Calculated properties

Compound & Symmetry & System & Method & Remark & Result \\
\hline
dissociation of adsorbed SiH$_{3}$Cl into SiH$_{3}$* and Cl* on the Ni/Si-terminated (111) surface of NiSi at an EtCp precoverage of 1.9 nm⁻² & - & in-plane cell area 1.54 nm² & RPBE//rev-vdW-DF2 & not checked against measurements; an adsorbed state may be short-lived & reaction energy (each species adsorbed separately) -1.47 eV \\
amorphous In-Ga-Zn oxide (In:Ga:Zn = 1:3:2) & - & Zn atom (bonded to 4 O and 1 H; to 4 O without the defect; 1.96 Å from the defect) at an O vacancy holding one H (charge -1; as H on metal; the missing O was bonded to 2 Ga and 2 Zn; nearest metals Ga at 1.8 Å, Zn at 2.2 Å, Ga at 2.4 Å, Zn at 3.3 Å and Ga at 3.6 Å) & r2SCAN meta-GGA & not checked against measurements; a learned potential made the glass; metals trap two of the electrons, and in HSE06 such forms are almost never as stable as charge +1; without the cell's charged background, about 0.2 eV higher per unit of positive charge; with the core hole its sign may differ & initial-state Zn 1s binding-energy shift (relative to its element's mean in the defect-free film) 0.15 eV; initial-state Zn 1s binding-energy shift (relative to the same atom without the defect) 0.15 eV \\
non-crystalline HfO$_{2}$ carrying 6.7 fluorine atoms per nm² of surface & - & Hf atom (bonded to 4 Cl, and to 2 F of the surface) of intact adsorbed HfCl4, areal coverage of 0.84 per square nanometer & r2SCAN+rVV10 & one small patch, and a learned potential made the glass; the surface is metastable, as it has a lower form; a bond of the surface opens & shortest bond length Hf-Cl 2.32 Å; longest bond length Hf-Cl 2.55 Å; shortest bond length Hf-F (to the surface) 2.15 Å; longest bond length Hf-F (to the surface) 2.17 Å; height above the adsorbate-free surface's top heavy atom 0.0 Å \\
bare Cu(111) & - & band of the symmetric C-H stretch of CH3 bonded to N (2 modes per cell) at the reacting site after the step SiMe3(NMe2) → SiMe3* + NMe2*, 0.9 nm² cell & DFT (PBEsol) & such values missed their lab check in r2SCAN+rVV10; the product may have lower forms & harmonic wavenumber (intensity-weighted mean) 2796 cm-1 \\
a-In–Ga–Zn–O with cation ratio In:Ga:Zn = 1:3:6 & - & hydroxyl's O at interstitial H (charge +1) & LAK ΔSCF on r2SCAN geometries & a learned potential made the glass; without the cell's charged background, about 0.2 eV higher per unit of positive charge; some sites aren't minima in HSE06; some sites include a lasting rearrangement of the glass & core-level O 1s binding-energy shift (relative to its element's mean in the defect-free film, mean over 31 sites) 1.57 eV; core-level O 1s binding-energy shift (relative to its element's mean in the defect-free film, lowest of 31 sites) 0.56 eV; core-level O 1s binding-energy shift (relative to its element's mean in the defect-free film, highest of 31 sites) 2.71 eV; core-level O 1s binding-energy shift (relative to its element's mean in the defect-free film, mean over the 7 sites where it's bonded to 1 Ga and 1 Zn) 1.65 eV; core-level O 1s binding-energy shift (relative to its element's mean in the defect-free film, mean over the 3 sites where it's bonded to 1 Ga and 2 Zn) 1.86 eV; core-level O 1s binding-energy shift (relative to its element's mean in the defect-free film, mean over the 3 sites where it's bonded to 1 In and 1 Zn) 1.13 eV \\
amorphous Ga-Zn oxide (Ga:Zn = 1:5) & - & Ga atom (neighbours O at 1.81, 1.86, 1.91, 2.07 and 2.15 Å; nearest metal Ga at 2.79 Å; 2.67 Å from the defect) at interstitial H (charge +1; as a hydroxyl; nearest metals Zn at 2.5 Å, Zn at 2.5 Å, Ga at 2.7 Å, Zn at 2.9 Å and Zn at 3.3 Å) & r2SCAN meta-GGA & such values missed their lab check; a learned potential made the glass & quadrupole coupling C_Q of ⁷¹Ga 23.3 MHz; field-gradient asymmetry η 0.30 \\
a-In–Ga–Zn–O with cation ratio In:Ga:Zn = 3:2:1 & - & O atom (bonded to 1 In and 2 Ga; 3.09 Å from the defect) at interstitial H (charge +1; as a hydroxyl; nearest metals Ga at 2.4 Å, Zn at 2.7 Å, In at 2.7 Å, Ga at 2.8 Å and In at 3.2 Å) & r2SCAN meta-GGA & not checked against measurements; a learned potential made the glass; without the cell's charged background, about 0.2 eV higher per unit of positive charge; with the core hole its sign may differ & initial-state O 1s binding-energy shift (relative to its element's mean in the defect-free film) 0.68 eV; initial-state O 1s binding-energy shift (relative to the same atom without the defect) 0.15 eV \\
the reaction CH3OH* → CH3O* + H* on Ru(10-15) precovered with 5.9 C2H5 per nm² & - & 1.35 nm² cell & rev-vdW-DF2 & not checked against measurements; the layer rearranges into a higher form than its reference, and a lower one may exist; the layer rearranges into a lower form than its reference; the layer has a lower arrangement that the search missed; the search may have missed a lower arrangement of the layer & reaction energy (each species adsorbed separately) -0.35 eV \\
gas-phase protolysis Rh(hfac)(CO)2 + (CH3)3CNH2 → Rh((CH3)3CNH)(CO)2 + Hhfac & - & Hhfac: hexafluoroacetylacetone (enol), hfac: hexafluoroacetylacetonate & collision-limit rate theory on ωB97M-V//ωB97X-D3(BJ) & this method missed its lab check on rates; no saddle was found, and the real rate may be far lower & log10 of an upper bound on the reaction probability per collision (100 °C, high-pressure limit) -21.2; log10 of an upper bound on the reaction probability per collision (200 °C, high-pressure limit) -16.4; log10 of an upper bound on the reaction probability per collision (300 °C, high-pressure limit) -13.4; log10 of an upper bound on the reaction probability per collision (400 °C, high-pressure limit) -11.2 \\
bare La$_{2}$O$_{3}$(0001) in its hexagonal phase & - & band of the antisymmetric C-H stretch of CH3 bonded to Si (the higher in wavenumber of 2 such; one mode per cell) at the reacting site after the step SiMe3(NMe2) → SiMe3* + NMe2*, in-plane cell area of 1.2 nm² & DFT (PBEsol) & not checked against measurements; the product may have lower forms; rough, from few k-points & infrared intensity (per cell, summed over both in-plane directions) 1.7 km/mol \\
ZrC & Fm-3m & F trapped at a vacancy of C, F next to 6 Zr & r2SCAN meta-GGA & not checked against measurements & binding energy of interstitial F to the vacancy (positive if they attract, without zero-point energy) 4.25 eV; binding energy of interstitial F to the vacancy (positive if they attract, with zero-point energy) 4.26 eV \\
amorphous oxide of Ga and Zn in the atomic ratio 1:1 & - & O atom (bonded to 1 Ga and 3 Zn; 3.50 Å from the defect) at interstitial H (charge +1; as a hydroxyl; nearest metals Ga at 2.4 Å, Zn at 2.6 Å, Ga at 2.7 Å, Zn at 2.9 Å and Ga at 3.1 Å) & r2SCAN meta-GGA & such values missed their lab check; a learned potential made the glass; the sign means little, as η is near 1 & quadrupole coupling C_Q of ¹⁷O 2.81 MHz; field-gradient asymmetry η 0.97 \\
diamond-cubic Ge & - & complex formed by a boron substitutional and a sulfur substitutional (B$_{\mathrm{Ge}}$–S$_{\mathrm{Ge}}$), at the measured lattice, charge 0, spin 1/2, about Cs symmetry, nucleus: Ge with 3 Ge at 2.42 to 2.43 Å, with the most spin & HSE06 hybrid DFT & - & net spin on the atom (in its Voronoi cell) 0.466 electrons; net s spin on the atom (in its PAW sphere) 0.053 electrons; net p spin on the atom (in its PAW sphere) 0.215 electrons; net d spin on the atom (in its PAW sphere) -0.001 electrons \\
TiN(111) terminated by a full O layer in the next N positions, with H bound to one O in three & - & band of the symmetric Mo-O stretch of O bonded to Mo (one mode per cell) at the reacting site after the step O-H* + MoO2Cl2 → O-MoO2Cl* + HCl, in-plane cell area of 0.9 nm² & DFT (PBEsol) & such values missed their lab check in r2SCAN+rVV10; an idealized termination; the product may have lower forms & harmonic wavenumber 946 cm-1 \\
amorphous oxide of In and Zn in the atomic ratio 5:1 & - & O atom (bonded to 2 In and 1 Zn; to 3 In and 1 Zn without the defect; 2.89 Å from the defect) at an O vacancy holding two H (charge 0; as two H on metals; the missing O was bonded to 2 In and 1 Zn; nearest metals Zn at 2.0 Å, In at 2.2 Å, In at 2.5 Å, Zn at 2.7 Å and In at 3.5 Å) & r2SCAN meta-GGA & such values missed their lab check; a learned potential made the glass; includes a lasting rearrangement of the glass & quadrupole coupling C_Q of ¹⁷O 3.78 MHz; field-gradient asymmetry η 0.82 \\
hydroxylated (0001) surface of α-Al$_{2}$O$_{3}$ at a bridging OH coverage of 15.3 nm⁻² & - & band of the antisymmetric Al-O stretch of O bonded to three Al (one mode per cell) at the reacting site after the step O-SiMe3* + Al2Me6 → O-Al2Me5* + SiMe4 (earlier: SiMe3(NMe2) binds at O-H and loses NMe2 as HNMe2), in-plane cell area of 1.4 nm² & r2SCAN+rVV10 & the product may have lower forms & mean length of the stretching bonds 1.780 Å; Cartesian force constant between the bond's two atoms (along the bond) 13.5 eV/Å²; share of the named motion in the band 59 % \\
ScF3(100) at its fivefold site & - & reaction Sc(NH2)2* + F* → Sc vacancy + ScF(NH2)2(g) at a top Sc atom (originally bonded to 5 F), 1.62 nm² cell & rev-vdW-DF2//r2SCAN+rVV10 & not checked against measurements; includes a rearrangement of the surface; the vacancy's form may be peculiar to r2SCAN+rVV10 & desorption energy of the etch product 5.41 eV \\
gas-phase dissociative ionization e⁻ + CoF(iPr-amd) → Co(iPr-amd)⁺ + F + 2 e⁻ & - & iPr-amd: N,N'-diisopropylacetamidinato & PBE0-D3(BJ)//ωB97X-D3(BJ) & not checked against measurements & thermochemical threshold energy at 0 K 11.28 eV \\
Si(100)-2×1 with the dangling bond of every dimer atom saturated by one H & - & etch step H2O2(g) → H2O (near the surface, with no covalent bond to it) + O (on the site's neighbour Si and the site's own Si), with the surface's Si-Si (the named bond) parted (the first reaction of H2O2 near the Si-Si back bond of (*Si)2(*SiH)Si(OH)), simulation cell of 1.18 nm² & transition-state theory on r2SCAN+rVV10 & this method missed its lab check on barriers; a lower path may exist; another bond may react more easily & log10 of the rate of crossing the barrier in s⁻¹ (from the gas at 1 Torr, per free site, 25 °C) -2.9; log10 of the rate of crossing the barrier in s⁻¹ (from the gas at 1 Torr, per free site, 250 °C) -1.0; log10 of the rate of crossing the barrier in s⁻¹ (from the gas at 1 Torr, per free site, 600 °C) 0.2; log10 of the rate constant of crossing the barrier in s⁻¹ (from the adsorbed state, 25 °C) 0.3; log10 of the rate constant of crossing the barrier in s⁻¹ (from the adsorbed state, 250 °C) 5.5; log10 of the rate constant of crossing the barrier in s⁻¹ (from the adsorbed state, 600 °C) 8.3 \\
OOH adsorbed on Mo(110) precovered with 10.7 O per nm² & - & 1.12 nm² cell & RPBE//rev-vdW-DF2 & the same calculation in rev-vdW-DF2 missed its lab check on clean surfaces; a bond is so stretched that an adsorbate may be little more than its pieces; a pose with a barely broken bond is lower; includes a transfer of charge that depends on the cell, and is probably overstated; an adsorbed state may be short-lived; the layer has a lower arrangement that the search missed & formation energy (against H2O(g) and H2(g)) 2.65 eV \\
amorphous SiO2 with 4.1 F per nm² & - & ligand transfer F* + NbCl5 → Cl* + NbFCl4, which hands Cl to a top Si atom (originally bonded to 3 O and 1 F), 1.45 nm² cell & r2SCAN+rVV10 & not checked against measurements; one patch of a glass that a learned potential made; the surface is metastable, as it has a lower form & adsorption energy before reaction (negative if bound) -0.70 eV; reaction energy (from the separated reactants to the separated products) 0.33 eV; reaction energy (from the separated reactants to the adsorbed products, before desorption) -0.14 eV; desorption energy of the gaseous product 0.47 eV \\
bare NiAl(110) & - & W atom (bonded to 6 Cl, and to 2 Ni and 2 Al of the surface) of intact adsorbed WCl6, coverage 1.08 per nm² & r2SCAN ΔSCF on r2SCAN+rVV10 geometries & not checked against measurements; partly dissociated, with a bond stretched by over 18%; may be in another magnetic state; at best metastable, as a reacted form is lower; less sure for a transition metal in a compound & core-level W 4f7/2 binding-energy shift (relative to W bonded to 6 Cl in gaseous WCl6, after adding the adsorbate-free surface's work function) -5.91 eV; initial-state part of the W 4f7/2 shift (relative to W bonded to 6 Cl in gaseous WCl6, after adding the adsorbate-free surface's work function) -2.48 eV; final-state (screening) part of the W 4f7/2 shift (relative to W bonded to 6 Cl in gaseous WCl6, after adding the adsorbate-free surface's work function) -3.43 eV \\
ordered Hf$_{0.5}$Zr$_{0.5}$O$_{2}$ & Pc, monoclinic & strontium on the hafnium site (Sr$_{\mathrm{Hf}}$), total magnetic moment 0 μB for q = 0 and 1 μB for q = -1 & HISS & a lower electronic state was found; one charge is never the lowest (negative U); the host also self-traps holes; such barriers missed their lab check, and real ones can be far lower & classical capture barrier from the configuration-coordinate curves (hole capture at charge -1) 0.23 eV \\
GaN(0001), with three F for every four top Ga atoms & - & ligand transfer F* + TiCl4 → Cl* + TiFCl3, which hands Cl to a top Ga atom (originally bonded to 3 N and 3 F), 1.40 nm² cell & ωB97M-V//r2SCAN+rVV10 & r2SCAN+rVV10 missed its lab check on barriers; a higher saddle may lie on the way; a lower path may exist; other bonds change too; the polar slab has an unscreened field; the saddle may be that of another motion & activation barrier (from the adsorbed state) 0.56 eV; transition-state energy (relative to the separated reactants) -2.02 eV; reverse barrier (from the adsorbed products) 0.08 eV \\